1. Sr2In (I4/mmm), neutral Sr vacancy, 27-atom cell: r2SCAN electronic DOS in a window of about ±0.4 eV centered on the Fermi energy 0.716 states/eV per atom
2. BaLa5Sb6 (C2/m): r2SCAN electronic DOS in a window of about ±0.4 eV centered on the Fermi energy 0.556 states/eV per atom
3. Pd4AuIn3 (P4/mmm), neutral Au-on-Pd antisite, 32-atom cell: PBEsol electronic DOS in a window of about ±0.4 eV centered on the Fermi energy 0.360 states/eV per atom
4. Hf4Ni3P8 (P-4m2): r2SCAN+SOC electronic DOS in a window of about ±0.4 eV centered on the Fermi energy 0.388 states/eV per atom
5. ordered HfS0.25Se1.5Te0.25 (P3m1), neutral Hf vacancy (site 2 of 4), 36-atom cell: r2SCAN+SOC electronic DOS in a window of about ±0.4 eV centered on the Fermi energy 0.227 states/eV per atom
6. Cu2O3 (Cmmm): r2SCAN electronic DOS in a window of about ±0.4 eV centered on the Fermi energy 0.345 states/eV per atom, spin polarisation near the Fermi level -17.20 %, largest atomic spin magnetic moment 0.709 μ_B
7. Ti5Ga3 (I4/mcm): r2SCAN electronic DOS in a window of about ±0.4 eV centered on the Fermi energy 0.686 states/eV per atom, spin polarisation near the Fermi level -1.50 %, largest atomic spin magnetic moment 0.728 μ_B
8. La2Rh3AuGa4 (P-4m2), neutral Au-on-La antisite, 30-atom cell: PBEsol electronic DOS in a window of about ±0.4 eV centered on the Fermi energy 0.596 states/eV per atom
9. La2Pd3AuSb4 (P-4m2), neutral Au-on-La antisite, 30-atom cell: rMS-RPBEl electronic DOS in a window of about ±0.4 eV centered on the Fermi energy 0.369 states/eV per atom
10. Ca6Pd5Ag (Cmmm), neutral Ca-on-Pd antisite (site 3 of 3), 36-atom cell: r2SCAN electronic DOS in a window of about ±0.4 eV centered on the Fermi energy 0.353 states/eV per atom
11. L12-ordered Fe3Pt, Ir replacing Fe, 1 in 24: SOGGA electronic DOS in a window of about ±0.4 eV centered on the Fermi energy 1.202 states/eV per atom, spin polarisation near the Fermi level -27.25 %, net spin magnetic moment per cell 63.19 μ_B, largest atomic spin magnetic moment 2.700 μ_B
12. Ti2Rh5Si (Pbam), neutral Rh-on-Si antisite, 32-atom cell: HSE06 electronic DOS in a window of about ±0.4 eV centered on the Fermi energy 0.376 states/eV per atom
13. Ti8Al2C3N3 (P-3m1), O replacing N (site 2 of 2), 16.7% O: HSE06 electronic DOS in a window of about ±0.4 eV centered on the Fermi energy 0.278 states/eV per atom
14. Mg2PtGaO6 (R3): OFR2 electronic DOS in a window of about ±0.4 eV centered on the Fermi energy 0.442 states/eV per atom
15. Nb5GaSn2 (C2/c): r2SCAN electronic DOS in a window of about ±0.4 eV centered on the Fermi energy 0.567 states/eV per atom
16. Pd9Te16N2 (C2/m), close pair: rev-vdW-DF2 electronic DOS in a window of about ±0.4 eV centered on the Fermi energy 0.513 states/eV per atom
17. SrCa2YSe4 (P2/m), neutral Sr-on-Ca antisite (site 2 of 2), 32-atom cell: rev-vdW-DF2 electronic DOS in a window of about ±0.4 eV centered on the Fermi energy 0.268 states/eV per atom
18. Sc2HfPd9 (P4/mmm): PBEsol electronic DOS in a window of about ±0.4 eV centered on the Fermi energy 0.559 states/eV per atom
19. Ca3LaY3Te8 (R-3m), Sc replacing Y, 1 in 6: r2SCAN electronic DOS in a window of about ±0.4 eV centered on the Fermi energy 0.354 states/eV per atom
20. skutterudite RhP3, Fe replacing Rh, 1 in 8: r2SCAN+rVV10 electronic DOS in a window of about ±0.4 eV centered on the Fermi energy 0.130 states/eV per atom
21. Sc2ZrCo3 (P-3m1): r2SCAN+rVV10 electronic DOS in a window of about ±0.4 eV centered on the Fermi energy 0.404 states/eV per atom, spin polarisation near the Fermi level 33.61 %, largest atomic spin magnetic moment 1.193 μ_B
22. Ag3BiSe4 (I-42m): PBEsol electronic DOS in a window of about ±0.4 eV centered on the Fermi energy 0.577 states/eV per atom
23. TaSn2SSe5 (P3m1), neutral S-on-Se antisite (site 2 of 5), 36-atom cell: AM05 electronic DOS in a window of about ±0.4 eV centered on the Fermi energy 0.245 states/eV per atom
24. ordered Cr3Sn0.25Si0.75 (Fm-3): r2SCAN+rVV10 electronic DOS in a window of about ±0.4 eV centered on the Fermi energy 0.653 states/eV per atom, energy of mixing ΔE_mix (reference states: Cr3Si and Cr3Sn, both in space group Pm-3n) 10.46 meV/atom